Simulation summary

Within AM05, V3Al4 (Immm) (remark: doubtful: it includes the strain energy of another functional's geometry) is found to have a formation energy of -0.1 eV/atom.
NbTa3 (Immm) (pressure: 8 GPa) was studied in LDA (VWN)+SOC, where its density of states within about 0.2 eV of the Fermi level equals 1.374 states/eV per atom and its mean Fermi velocity equals 4.325 10⁵ m/s.
In2Al4P3As3 (P3m1) was studied in HISS+SOC, where its calculated smallest direct gap equals 1.952 eV.
HfTaGaC (P-3m1) was studied in DFT (PBEsol), where its elastic constant C33 equals 293.8 GPa, its elastic constant C44 equals 130.5 GPa, its Poisson's ratio (Hill average) equals 0.223, its longitudinal speed of sound in a polycrystal equals 5.227 km/s, its transverse speed of sound in a polycrystal equals 3.122 km/s and its elastic Debye temperature equals 418.1 K.
Within AM05, TaNbAsP3 (Cm) (remark: doubtful: it includes the strain energy of another functional's geometry) is found to have a formation energy of -0.7 eV/atom.
Ba2BiNbO6 (R-3) (+2% biaxial strain in the (0001) plane) was studied in DFT (PBEsol) (remark: without LO-TO splitting), where its highest zone-center phonon frequency equals 715 cm-1.
Within HSEsol, MoMnFeAl (P4mm) ((100) plane strained biaxially by +2.4%) is found to have a density of states within about 0.2 eV of the Fermi level of 0.208 states/eV per atom, a mean Fermi velocity of 3.962 10⁵ m/s, an energy relative to the unstrained cell of 21.80 meV/atom and a mean in-plane stress, positive in tension of 11.41 GPa.
Within MS0, Ba2HfPtO6 (Fm-3m) is found to have a volume of 14 Å³/atom.